First-principles data

Br⁻ formation from gaseous SF3Br by electron-induced ion-pair dissociation, leaving SF3⁺
functional: PBE0-D3(BJ)//ωB97X-D3(BJ)
remark: not checked against measurements
thermochemical threshold at 0 K: 6.97 eV

(0001) face of graphite, one impact of a neutral 5 eV Ar atom, incident angle 45° (0° = normal), undeflected path 1.42 Å from one C and 0.43 Å from a second, both in the top layer, sample at 0 K, depths referenced to the topmost host atom, negative outward
functional: r²SCAN molecular dynamics
remark: the total energy wasn't well conserved; one trajectory, not a mean
total kinetic energy of the slab atoms after 98.8 fs: 1.03 eV
total kinetic energy of the slab atoms after 117 fs: 0.80 eV
total kinetic energy of the slab atoms after 135.2 fs: 0.82 eV
total kinetic energy of the slab atoms after 153.3 fs: 1.09 eV
total kinetic energy of the slab atoms after 171.5 fs: 1.38 eV
total kinetic energy of the slab atoms after 213.1 fs: 1.38 eV

isolated system of one neutral molybdenum atom and one neutral rhenium atom, lowest unrestricted SCF solution located
functional: scalar-relativistic CCSD(T)
remark: unlike r2SCAN's
difference between the numbers of majority- and minority-spin electrons at 0.8 Å: 1

BH3 adsorbed on bare RuAl(110), coverage 1.00 per nm², intact
functional: r²SCAN+rVV10
remark: partly dissociated, with a bond stretched by over 18%
Q_Bader(adsorbate), net: -0.46 e
adsorption-induced work function change: 0.03 eV

rutile O2Ti [P4_2/mnm], H–H complex (H(i)–H(i)), charge +1, spin 1/2, about C1 symmetry, nucleus: Ti with 6 O at 1.99 to 2.04 Å, with the most spin
functional: r²SCAN on HSE06 geometries
remark: not checked against measurements; this charge is never the stable one
nuclear quadrupole coupling constant CQ of ⁴⁷Ti: 14.7 MHz

first transition state in the aqueous cleavage of the B-O bond of B(OH)2-OSi(OH)3 (a cluster model of borosilicate glass) by HCl, 3 further explicit waters, etchant at 1 mol/L, its parts already together, associative path; at this point: B-Cl forms
functional: B3LYP-D4/C-PCM
B–O_LG distance (LG: leaving group): 1.386 Å
magnitude of the imaginary vibrational frequency: 124 cm⁻¹
forming B–Cl bond distance: 2.554 Å
∠(incoming group···central atom–leaving group): 98 °

a-In–Ga–Zn–O with cation ratio In:Ga:Zn = 1:1:2, Zn atom (neighbours O at 1.94, 1.97 and 2.09 Å; H at 1.67 Å; nearest metal Zn at 2.63 Å; 1.67 Å from the defect) at an O vacancy holding one H (charge +1; as H on metal; the missing O was bonded to 1 In and 2 Zn; nearest metals Zn at 1.8 Å, Zn at 1.9 Å, In at 2.8 Å, Zn at 2.8 Å and Zn at 3.3 Å)
functional: LAK ΔSCF on r²SCAN geometries
remark: not checked against measurements; a learned potential made the glass; without the cell's charged background, about 0.2 eV higher per unit of positive charge
Zn 2p core-level binding energy shift relative to the Zn average in the defect-free film: 0.21 eV

3C-CSi, B replacing C (B(C)), net charge -1 e
functional: hybrid DFT (HSE06)
isotropic on-site force constant of B: 27.3 eV/Å²

orthorhombic antipolar Hf0.5Zr0.5O2 (space group No. 61, Pbca) containing aluminum on 6.25% of its cation sites and charge-balancing oxygen vacancies on 1.56% of its O sites, +2% biaxial strain relative to the polar phase's (111) plane, lowest-energy orientation for this phase, one Hf15Zr15Al2O63 SQS cell
functional: r²SCAN+rVV10
remark: not checked against measurements
energy above the polar Pca2_1 film: 6.9 meV per formula unit

F_O defect in amorphous In2O3, n-type limit (EF at the CBM), ½F2 and ½O2 reservoirs, O site with pre-defect bonds to In of 2.12, 2.13, 2.26 and 2.36 Å
functional: HISS
remark: a learned potential made the glass; not checked against measurements; one site in one model
E^f (q = +1): -1.00 eV
E^f (q = -1): 2.25 eV

reaction AlH3(N(CH3)3)* → AlH3* + N(CH3)3* on Al-terminated θ-CuAl2(001) precovered with 1.1 acac per nm², 1.83 nm² cell, acac: acetylacetonate
functional: RPBE//rev-vdW-DF2
remark: only an estimate, as no saddle converged; the clean surface's cell may differ in width
change in transition-state energy from the clean surface, with both energies relative to the gas: 0.21 eV

Mo(CO)4 adsorbed on the Si-terminated Mo3Si(110) surface
functional: RPBE//rev-vdW-DF2
remark: the same calculation in rev-vdW-DF2 missed its lab check; some starts fell apart, so it may be short-lived
formation energy (reference phases: Mo(s), CH4(g), H2O(g), H2(g)): 6.94 eV

decomposition AlH(CH3)2* → Al(CH3)2* + H* over Al-terminated γ-TiAl(110)
functional: harmonic transition-state theory on rev-vdW-DF2
remark: this method missed its lab check on barriers; further bonds break past the saddle
lg(k_fwd/s⁻¹) at 200 °C: 13.0
lg(k_fwd/s⁻¹) at 300 °C: 13.0
lg(k_fwd/s⁻¹) at 400 °C: 13.0
log10 of the reverse rate constant in s⁻¹ at 300 °C, per site at unit coverages: 10.3
log10 of the reaction probability per incident gas molecule at 300 °C: 0.0

dissociative attachment process e + CBrI → I⁻ + CBr in the gas phase
functional: r²SCAN-D4//ωB97X-D3(BJ)
remark: not checked against measurements
thermochemical threshold at 0 K: -0.91 eV

an isolated pair of neutral I and Ba atoms, lowest electronic state found
functional: scalar-relativistic r²SCAN
highest occupied orbital eigenvalue εH at 1.4 Å: -2.79 eV
highest occupied orbital eigenvalue εH at 1.5 Å: -2.90 eV
highest occupied orbital eigenvalue εH at 1.6 Å: -2.40 eV
highest occupied orbital eigenvalue εH at 1.8 Å: -3.03 eV
highest occupied orbital eigenvalue εH at 2 Å: -2.88 eV
highest occupied orbital eigenvalue εH at 2.2 Å: -2.82 eV

gas-phase dissociative ionization e⁻ + HfF4(SMe2) → HfF3(SMe2) + F⁺ + 2 e⁻
functional: r²SCAN-D4//ωB97X-D3(BJ)
remark: not checked against measurements
thermochemical threshold at 0 K: 24.49 eV

amorphous Al2O3 layer between (001)-oriented TiN electrodes with an additional 5.2 oxygen atoms per square nanometre, model's 26 Ti atoms bonded to five N and one O in the electrode in a stack
functional: PBEsol on r²SCAN geometries
remark: atoms' shifts narrowly missed their lab check; one small model of the interface; the stack has a lower, rebuilt form
avg. Ti 2p ΔBE (initial state, vs. electrode-interior avg.): 0.46 eV
minimum initial-state Ti 2p core-level shift relative to the mean line inside the electrode: -0.01 eV
max. initial-state Ti 2p BE shift vs. the mean BE inside the electrode: 0.87 eV

addition reaction WOCl4 + SiH2Cl2 → W(SiH2ClO)Cl5 in the gas phase
functional: CCSD(T)//ωB97X-D3(BJ)
remark: not checked against measurements; its basis overbinds saddles with such heavy atoms, so the barrier is probably too low
activation enthalpy ΔH‡ at 298 K for the singlet pathway from isolated reactants: 94.8 kJ mol⁻¹

CHF3 adsorbed on Si(111)-(1×1)-H with monolayer H termination of the top Si atoms, molecularly adsorbed at 0.87 per nm²
functional: RPBE-D3//r²SCAN+rVV10
remark: not checked against measurements
ΔE_ads (negative means binding): -0.12 eV

dissociation of adsorbed HCl into adsorbed Cl and H on Al/Ir-terminated IrAl(110)
functional: optB88-vdW//rev-vdW-DF2
remark: not checked against measurements
energy of reaction with all species adsorbed separately: -1.32 eV

Ni5Al3 [Cmmm], Ni vacancy, site of multiplicity 2 and symmetry mmm, with the a axis shorter than b
functional: DFT (r2SCAN)
relaxation volume in a 128-site supercell: -2.5 Å^3

Al(CH3)2ClF adsorbed on the Al-terminated Al3Ta(110) surface
functional: rev-vdW-DF2
adsorbate net charge from Bader charge analysis: -0.98 e
ΔΦ_ads at an area of 1.4 nm² per adsorbate: 0.30 eV
harmonic ν_max of the adsorbate: 3006 cm⁻¹

Ge2Ta [P6_222], r²SCAN geometry
functional: PBEsol + Boltzmann transport with a constant mean free path
remark: the same calculation in r2SCAN missed its lab check
apparent carrier conc. n_Hall at 295 K (from magnitude of avg. RH): 1.59 ×10²² cm⁻³
Hall mobility μH at 295 K per nanometer of mean free path: 2.27 cm² V⁻¹ s⁻¹

clean Cu(111) surface, band of the symmetric C-H stretch of CH3 bonded to C (one mode per cell) at the reacting site after the step EtSH → SEt* + H* (EtSH dissociates at a bond to H), cell area 0.9 nm²
functional: r²SCAN+rVV10
remark: not checked against measurements; the product may have lower forms
IR intensity per cell with the field normal to the surface: 0.2 km/mol

gaseous MoCp(CO)⁻, quintet, anion of: carbonyl(cyclopentadienyl)molybdenum
functional: B2GP-PLYP-D3(BJ)//ωB97X-D3(BJ)
remark: a ground state's spin is unsure
relative electronic energy of the triplet (quintet = 0): 0.00 eV

polar Pca2₁ HfO2 containing B on 12.5% of cation sites together with compensating O-site vacancies on 3.12% of O sites, unstressed, one Hf28B4O62 special quasi-random structure, single-domain, long axis labelled 1, positive 3 along the polarization relative to the fluorite parent phase
functional: r²SCAN+rVV10
electronic (clamped-ion) part of the piezoelectric coefficient e33: 0.44 C m⁻²
e33, ionic part: -1.32 C m⁻²
unrelaxed-ion elastic constant C33: 471 GPa

gaseous FeF2(CO)4⁺, sextet, cation of: tetracarbonyldifluoroiron
functional: ωB97X-D3(BJ)
remark: a ground state's spin is unsure
zero-point vibrational energy: 0.896 eV

bare Ta(110), O atom (in C8H10O2Ru; bonded to C, and to 3 Ta of the surface; one of 2 alike) of the adsorbed product of the step Ru(dmbd)(CO)3 → Ru(dmbd)(CO)2* + CO* (dmbd = 2,3-dimethylbutadiene), coverage 0.81 per nm²
functional: r²SCAN on r²SCAN+rVV10 geometries
remark: the product may have lower forms
Bader effective charge of oxygen in the ground state: -1.22 e
Bader charge on O in the core-hole state, including the charge of the hole: -0.79 e
adsorbate Bader electron gain in the core-hole state (overstates charge transfer): 0.75
range of initial-state O 1s core-level shifts among like atoms (max − min): 0.08 eV

clean W(110) surface, tetrakis(dimethylamido)hafnium adsorbed on a full inhibitor layer of butanoic acid (bound by nPrCOOH → C4H7O* + O* + ½ H2; 4.0 per nm²), less one molecule per cell,, 1.48 nm² supercell
functional: optB88-vdW//r²SCAN+rVV10
remark: not checked against measurements
molecular adsorption energy (negative if bound): -1.52 eV

F⁻ formation from gaseous ZrH2F by electron-induced ion-pair dissociation, leaving ZrH2⁺
functional: B2GP-PLYP-D3(BJ)//ωB97X-D3(BJ)
remark: not checked against measurements
thermochemical threshold at 0 K: 10.55 eV

4H-SiC (P63mc) at a substitutional Sb doping level of 7.6×10²⁰/cm³ (1.56% of C lattice sites), uncharged dopants in a regular array, each on a hexagonal site next to 4 silicon atoms, r2SCAN lattice as before doping, 3m symmetry at the dopant, SOC ignored
functional: HSE06 on r²SCAN geometries
remark: not checked against measurements; another form is close in energy, and other methods may prefer it
number of free electrons per dopant atom: 1

*Mo(OH)Cl4 + *H → *MoCl4 + *H2O on Mo(110)
functional: optB88-vdW//rev-vdW-DF2
remark: this method puts whole depositions too far uphill
energy of reaction with all species adsorbed separately: 0.41 eV